formula & case & theory & remark & result \\
\hline
amorphous TiO₂ with 4.1×10¹⁴ OH/cm² & reaction O-[C3H9Si]* + HfCl4 → O-HfCl3* + [C3H9Si]Cl at a full inhibitor layer of (dimethylamino)trimethylsilane (bound by SiMe3(NMe2) + H* → SiC3H9* + C2H7N; 3.4 per nm²), in-plane cell area 1.46 nm², pressure of the gas 10 Pa & transition-state theory on r2SCAN+rVV10 & not checked against measurements; from a constrained structure, not a true saddle; one patch of a glass that a learned potential made; the top may be a constrained point on the way into the layer; with estimated vibrations & Arrhenius parameter Ea for the rate constant from the adsorbed state at 250 °C 0.46 eV; log10(A / s⁻¹) for the reaction from the adsorbed state at 250 °C 12.1; log10 of the rate constant from the adsorbed state in s⁻¹ at 250 °C 7.6; log10 of the reactive sticking coefficient at 250 °C -5.8 \\
model ruthenium native oxide, disordered RuO₂ on Ru(0001), OH density 3.8 per nm² & reaction [C4H9S]* + Ru(tmm)(CO)3 → [C4H9S]Ru(tmm)(CO)2* + CO (Ru(tmm)(CO)3 = tricarbonyl(trimethylenemethane)ruthenium) at a full inhibitor layer of butanethiol (bound by BuSH + OH* → C4H9S* + H2O; 3.8 per nm²), less one molecule per cell,, in-plane cell area 1.57 nm², pressure of the gas 10 Pa & transition-state theory on optB88-vdW//r2SCAN+rVV10 & not checked against measurements; an unconfirmed saddle; its electronic state is in doubt; one patch of a glass that a learned potential made; the reference layer relaxed to a lower form; with estimated vibrations & Arrhenius parameter Ea for the rate constant from the adsorbed state at 250 °C 1.86 eV; log10 of the rate constant from the adsorbed state in s⁻¹ at 250 °C -5.5; log10 of the reverse rate constant in s⁻¹ at 250 °C 5.4; log10 of the reactive sticking coefficient at 250 °C -17.1 \\
amorphous HfO₂ with 6.7×10¹⁴ OH/cm² & reaction O-H* + HfCp2Cl2 → O-Hf(C5H5)2Cl* + HCl (HfCp2Cl2 = dichlorobis(cyclopentadienyl)hafnium) at a full inhibitor layer of bis(dimethylamino)dimethylsilane (bound by SiMe2(NMe2)2 + H* → SiC4H12N* + C2H7N; 1.7 per nm²), in-plane cell area 1.19 nm², pressure of the gas 10 Pa & transition-state theory on r2SCAN+rVV10 & not checked against measurements; from a constrained structure, not a true saddle; one patch of a glass that a learned potential made; with estimated vibrations & Arrhenius parameter Ea for the rate constant from the adsorbed state at 250 °C 1.30 eV; log10(A / s⁻¹) for the reaction from the adsorbed state at 250 °C 13.4; log10 of the rate constant from the adsorbed state in s⁻¹ at 250 °C 0.9; log10 of the reactive sticking coefficient at 250 °C -13.7 \\
amorphous Ta2O5 with 4.7 OH per nm² & reaction O-H* + Ru(EtCp)2 → O-Ru(EtCp)* + EtCpH (Ru(EtCp)2 = bis(ethylcyclopentadienyl)ruthenium) at a full inhibitor layer of (dimethylamino)trimethylsilane (bound by SiMe3(NMe2) + H* → SiC3H9* + C2H7N; 3.9 per nm²), less one molecule per cell,, 1.27 nm² cell, gas at 10 Pa & transition-state theory on ωB97M-V//r2SCAN+rVV10 & not checked against measurements; crowded by its periodic images; one patch of a glass that a learned potential made; the slab has a lower form; with estimated vibrations & Arrhenius parameter Ea for the rate constant from the adsorbed state at 250 °C 2.68 eV; log10 of the rate constant from the adsorbed state in s⁻¹ at 250 °C -13.8 \\
amorphous SiO2 with 4.1 OH per nm² & reaction [CHO2]* + Ru(EtCp)2 → EtCp* + [CHO2]Ru(EtCp) (Ru(EtCp)2 = bis(ethylcyclopentadienyl)ruthenium) at a full inhibitor layer of HCOOH (bound by HCOOH + OH* → CHO2* + H2O; 4.1 per nm²), 1.45 nm² cell, gas at 10 Pa & transition-state theory on HSE06-D3(BJ)//r2SCAN+rVV10 & not checked against measurements; from a constrained structure, not a true saddle; one patch of a glass that a learned potential made; the slab has a lower form; with estimated vibrations & Arrhenius parameter Ea for the rate constant from the adsorbed state at 250 °C 3.73 eV; log10 of the rate constant from the adsorbed state in s⁻¹ at 250 °C -24.9; log10 of the reverse rate constant in s⁻¹ at 250 °C 1.3; log10 of the reactive sticking coefficient at 250 °C -35.7 \\
clean tungsten (110) surface & reaction [C5H14NSi]* + HfCp2Me2 → Me* + [C5H14NSi]Hf(C5H5)2Me* (HfCp2Me2 = bis(cyclopentadienyl)dimethylhafnium) at a full inhibitor layer of (dimethylamino)trimethylsilane (bound by SiMe3(NMe2) → SiC5H14N* + ½ H2; 2.0 per nm²), in-plane cell area 1.48 nm², pressure of the gas 10 Pa & transition-state theory on rev-vdW-DF2//r2SCAN+rVV10 & not checked against measurements; from a constrained structure, not a true saddle; with estimated vibrations & Arrhenius parameter Ea for the rate constant from the adsorbed state at 250 °C 1.78 eV; log10 of the rate constant from the adsorbed state in s⁻¹ at 250 °C -7.2; log10 of forward reaction events per site per second at 250 °C, disregarding the reverse reaction -16.4 \\
amorphous Si₃N₄ with surface densities of 4.3 NH₂ and 4.3 NH per nm² & reaction N-H* + MoO2Cl2 → N-MoO2Cl* + HCl at a full inhibitor layer of butanoic acid (bound by nPrCOOH + NH2* → C4H7O2* + NH3; 4.3 per nm²), less one molecule per cell,, in-plane cell area 1.16 nm², pressure of the gas 10 Pa & transition-state theory on optB88-vdW//r2SCAN+rVV10 & not checked against measurements; its edge-sharing tetrahedra may be unusually reactive; one patch of a glass that a learned potential made; the slab has a lower form; with estimated vibrations & Arrhenius parameter Ea for the rate constant from the adsorbed state at 400 °C 1.42 eV; log10 of the rate constant from the adsorbed state in s⁻¹ at 400 °C 2.6; log10 of the reverse rate constant in s⁻¹ at 400 °C 10.6; log10 of the reactive sticking coefficient at 400 °C -8.6 \\
bare Cu(111) & reaction Hf(OtBu)4 → C16H35HfO4* + H* (by C-H scission; Hf(OtBu)4 = tetrakis(tert-butoxo)hafnium) at a full inhibitor layer of ethanol (bound by EtOH → C2H5O* + ½ H2; 4.7 per nm²), 1.48 nm² cell, gas at 10 Pa & transition-state theory on optB88-vdW//r2SCAN+rVV10 & not checked against measurements; an unconfirmed saddle; the inhibitors move aside, over an unknown barrier; with estimated vibrations & Arrhenius parameter Ea for the rate constant from the adsorbed state at 250 °C 1.70 eV; log10 of the rate constant from the adsorbed state in s⁻¹ at 250 °C -4.8; log10 of the reverse rate constant in s⁻¹ at 250 °C 8.7; log10 of the reactive sticking coefficient at 250 °C -14.8 \\
Mo native oxide, modeled as a-MoO₃ with 4.1 OH/nm² & reaction Mo(cht)(CO)3 → Mo(cht)(CO)2* + CO (Mo(cht)(CO)3 = tricarbonyl(cycloheptatriene)molybdenum), in-plane cell area 1.46 nm², pressure of the gas 10 Pa & transition-state theory on HSE06-D3(BJ)//r2SCAN+rVV10 & r2SCAN+rVV10 missed its lab check on sticking probabilities; an electron probably moves on adsorption; an upper limit; from a constrained structure, not a true saddle; one patch of a glass that a learned potential made; with estimated vibrations & Arrhenius parameter Ea for the rate constant from the adsorbed state at 250 °C 0.59 eV; log10 of the rate constant from the adsorbed state in s⁻¹ at 250 °C 6.3 \\
bare Ru(0001) & reaction SiMe2(NMe2)2 → C6H17N2Si* + H* (by C-H scission; SiMe2(NMe2)2 = bis(dimethylamino)dimethylsilane), 1.01 nm² cell, gas at 10 Pa & transition-state theory on r2SCAN+rVV10 & this method missed its lab check on sticking probabilities & Arrhenius parameter Ea for the rate constant from the adsorbed state at 250 °C 0.12 eV; log10(A / s⁻¹) for the reaction from the adsorbed state at 250 °C 12.3; log10 of the rate constant from the adsorbed state in s⁻¹ at 250 °C 11.1; log10 of the reverse rate constant in s⁻¹ at 250 °C 4.5; log10 of the reactive sticking coefficient at 250 °C 0.0 \\
TiN (100), bare & reaction CF3C2H4SH → C3H4F3S* + H* (by S-H scission, on the surface's metal atoms), in-plane cell area 1.16 nm², pressure of the gas 10 Pa & transition-state theory on optB88-vdW//r2SCAN+rVV10 & r2SCAN+rVV10 missed its lab check on sticking probabilities; a structure isn't fully relaxed & Arrhenius parameter Ea for the rate constant from the adsorbed state at 250 °C 0.46 eV; log10 of the rate constant from the adsorbed state in s⁻¹ at 250 °C 8.7; log10 of the reverse rate constant in s⁻¹ at 250 °C 5.7; log10 of the reactive sticking coefficient at 250 °C -0.7 \\
amorphous InGaZnO₄ with 6.9×10¹⁴ OH/cm² & reaction Mo(CO)6 → Mo(CO)5* + CO, in-plane cell area 1.16 nm², pressure of the gas 10 Pa & transition-state theory on HSE06-D3(BJ)//r2SCAN+rVV10 & r2SCAN+rVV10 missed its lab check on sticking probabilities; one patch of a glass that a learned potential made; the slab has a lower form & Arrhenius parameter Ea for the rate constant from the adsorbed state at 250 °C 1.16 eV; log10 of the rate constant from the adsorbed state in s⁻¹ at 250 °C 1.8; log10 of the reverse rate constant in s⁻¹ at 250 °C 6.6; log10 of the reactive sticking coefficient at 250 °C -8.2 \\
Si(110), with one H on each top Si atom & reaction Si-H* + MoO2Cl2 → Si-MoO2Cl* + HCl, 1.25 nm² cell, gas at 10 Pa & transition-state theory on r2SCAN+rVV10 & this method missed its lab check on sticking probabilities; a higher saddle may lie on the way; a spin crossing wasn't calculated; from a constrained structure, not a true saddle; with estimated vibrations & Arrhenius parameter Ea for the rate constant from the adsorbed state at 250 °C 0.87 eV; log10(A / s⁻¹) for the reaction from the adsorbed state at 250 °C 11.8; log10 of the rate constant from the adsorbed state in s⁻¹ at 250 °C 3.4; log10 of the reactive sticking coefficient at 250 °C -10.6 \\
H-capped germanium (100)-(2×1) surface, one H on each atom of the dimers & reaction Ge-H* + SiH3Cl → Ge-Cl* + SiH4, in-plane cell area 1.28 nm², pressure of the gas 10 Pa & transition-state theory on optB88-vdW//r2SCAN+rVV10 & r2SCAN+rVV10 missed its lab check on sticking probabilities; a lower path may exist & Arrhenius parameter Ea for the rate constant from the adsorbed state at 250 °C 1.37 eV; log10 of the rate constant from the adsorbed state in s⁻¹ at 250 °C -0.5; log10 of the reverse rate constant in s⁻¹ at 250 °C -0.5; log10 of the reactive sticking coefficient at 250 °C -13.5 \\
clean cobalt (0001) surface & reaction [C5H14NSi]* + HfCl4 → Cl* + [C5H14NSi]HfCl3* at a full inhibitor layer of (dimethylamino)trimethylsilane (bound by SiMe3(NMe2) → SiC5H14N* + ½ H2; 2.0 per nm²), in-plane cell area 1.47 nm², pressure of the gas 10 Pa & transition-state theory on r2SCAN+rVV10 & not checked against measurements; from a constrained structure, not a true saddle; the rate leaves out the wait in a deeper state, so may be far too fast; the top may be a constrained point on the way into the layer; with estimated vibrations & Arrhenius parameter Ea for the rate constant from the adsorbed state at 250 °C 0.11 eV; log10(A / s⁻¹) for the reaction from the adsorbed state at 250 °C 12.4; log10 of the rate constant from the adsorbed state in s⁻¹ at 250 °C 11.3; log10 of the reverse rate constant in s⁻¹ at 250 °C -2.3; log10 of the reactive sticking coefficient at 250 °C -0.4 \\
amorphous Al₂O₃ with 7.2×10¹⁴ OH/cm² & reaction [C6H6N]* + HfCl4 → Cl* + [C6H6N]HfCl3 at a full inhibitor layer of aniline (bound by aniline + OH* → C6H6N* + H2O; 4.5 per nm²), in-plane cell area 1.11 nm², pressure of the gas 10 Pa & transition-state theory on optB88-vdW//r2SCAN+rVV10 & not checked against measurements; from a constrained structure, not a true saddle; one patch of a glass that a learned potential made; the constraint may raise the top; the slab has a lower form; the true top may be higher; with estimated vibrations & Arrhenius parameter Ea for the rate constant from the adsorbed state at 250 °C 2.31 eV; log10 of the rate constant from the adsorbed state in s⁻¹ at 250 °C -9.7; log10 of the reactive sticking coefficient at 250 °C -22.9 \\
amorphous Si₂N₂O functionalized with NH₂ at 1.7/nm², OH at 3.4/nm² and NH at 3.4/nm² & reaction O-H* + Hf(NMe2)4 → O-Hf(NMe2)3* + HNMe2 (with further changes of bonds; Hf(NMe2)4 = tetrakis(dimethylamido)hafnium), in-plane cell area 1.18 nm², pressure of the gas 10 Pa & transition-state theory on ωB97M-V//r2SCAN+rVV10 & r2SCAN+rVV10 missed its lab check on sticking probabilities; crowded by its periodic images; its edge-sharing tetrahedra may be unusually reactive; one patch of a glass that a learned potential made; the adsorbed molecule has a nearly broken bond; the slab has a lower form; with estimated vibrations & Arrhenius parameter Ea for the rate constant from the adsorbed state at 250 °C 0.10 eV; log10 of the rate constant from the adsorbed state in s⁻¹ at 250 °C 10.3 \\
hydroxylated m-ZrO₂(1̄11) slab carrying 4.5 bridging OH per nm² & reaction C2H3O2* + H2 → AcOH + H* at a full inhibitor layer of acetic acid (bound by AcOH + OH* → C2H3O2* + H2O; 4.5 per nm²), in-plane cell area 1.33 nm², pressure of the gas 10 Pa & transition-state theory on optB88-vdW//r2SCAN+rVV10 & r2SCAN+rVV10 missed its lab check on layers' densities and losses; an unconfirmed saddle; with estimated vibrations & Arrhenius parameter Ea for the rate constant from the adsorbed state at 250 °C 1.15 eV; log10 of the rate constant from the adsorbed state in s⁻¹ at 250 °C 1.8; log10 of the reactive sticking coefficient at 250 °C -20.4 \\
amorphous WO₃ with 4.1 OH/nm² (model of the native oxide on W) & reaction Hf(NMe2)4 → HfC8H24N4(H2)* (in which the surface's O-H bond parts, with what it took from the surface in brackets; Hf(NMe2)4 = tetrakis(dimethylamido)hafnium) at a full inhibitor layer of (dimethylamino)trimethylsilane (bound by SiMe3(NMe2) + H* → SiC3H9* + C2H7N; 2.7 per nm²), less one molecule per cell,, in-plane cell area 1.46 nm², pressure of the gas 10 Pa & transition-state theory on HSE06-D3(BJ)//r2SCAN+rVV10 & not checked against measurements; an unconfirmed saddle; one patch of a glass that a learned potential made; with estimated vibrations & Arrhenius parameter Ea for the rate constant from the adsorbed state at 250 °C 1.30 eV; log10 of the rate constant from the adsorbed state in s⁻¹ at 250 °C -3.0; log10 of the reverse rate constant in s⁻¹ at 250 °C 4.6; log10 of forward reaction events per site per second at 250 °C, disregarding the reverse reaction -10.6 \\
pristine Si–Co–Si trilayer-terminated CoSi₂(111) & reaction Hf(NMe2)4 → C8H23HfN4* + H* (by C-H scission; Hf(NMe2)4 = tetrakis(dimethylamido)hafnium), in-plane cell area 1.10 nm², pressure of the gas 10 Pa & transition-state theory on r2SCAN+rVV10 & this method missed its lab check on sticking probabilities; with estimated vibrations & Arrhenius parameter Ea for the rate constant from the adsorbed state at 250 °C 1.20 eV; log10(A / s⁻¹) for the reaction from the adsorbed state at 250 °C 13.2; log10 of the rate constant from the adsorbed state in s⁻¹ at 250 °C 1.6; log10 of the reverse rate constant in s⁻¹ at 250 °C 10.1; log10 of the reactive sticking coefficient at 250 °C 0.0 \\
H-covered Si₀.₅Ge₀.₅(100)-(2×1) in which both atoms of every dimer carry one H each & reaction Ge-H* + SiHCl3 → Ge-Cl* + SiH2Cl2, in-plane cell area 1.22 nm², pressure of the gas 10 Pa & transition-state theory on r2SCAN+rVV10 & this method missed its lab check on sticking probabilities; one random arrangement of the alloy & Arrhenius parameter Ea for the rate constant from the adsorbed state at 250 °C 1.41 eV; log10(A / s⁻¹) for the reaction from the adsorbed state at 250 °C 12.3; log10 of the rate constant from the adsorbed state in s⁻¹ at 250 °C -1.3; log10 of the reverse rate constant in s⁻¹ at 250 °C 0.8; log10 of the reactive sticking coefficient at 250 °C -15.2 \\